First-principles data

Br atom loss from gaseous SbFBr2 to form SbFBr | r2SCAN-D4//ωB97X-D3(BJ) (remark: not checked against measurements) | BDE(0 K) 2.95 eV
gas-phase dissociation Mo(C4H6)(CO)3 → Mo(CO)3 + 1,3-C4H6, ligand: butadiene | PBE0-D3(BJ)//ωB97X-D3(BJ) (remark: not checked against measurements) | BDE(0 K) 2.33 eV
the gas-phase dissociation Me2S2 → CH3SS + CH3, parent molecule: dimethyl disulfide | ωB97M-V//ωB97X-D3(BJ) (remark: not checked against measurements) | BDE(0 K) 2.51 eV
gas-phase dissociation AlMe(OMe)2 → Al(OMe)2 + CH3 | B2GP-PLYP-D3(BJ)//ωB97X-D3(BJ) (remark: not checked against measurements) | BDE(0 K) 3.51 eV
Cl atom loss from gaseous ZrCl3Br to form ZrCl2Br | CCSD(T)//ωB97X-D3(BJ) (remark: not checked against measurements) | BDE(0 K) 4.88 eV
CF3CHFCHF2(g) dissociating to CHF2CHF(g) and CF3(g), parent molecule: 1,1,1,2,3,3-hexafluoropropane | CCSD(T)//ωB97X-D3(BJ) (remark: not checked against measurements) | BDE(0 K) 4.09 eV
the gas-phase dissociation GeCl3(SMe) → GeCl2(SMe) + Cl | PBE0-D3(BJ)//ωB97X-D3(BJ) (remark: not checked against measurements) | BDE(0 K) 3.72 eV
H atom loss from gaseous CaH2 to form CaH | B2GP-PLYP-D3(BJ)//ωB97X-D3(BJ) (remark: not checked against measurements) | BDE(0 K) 2.40 eV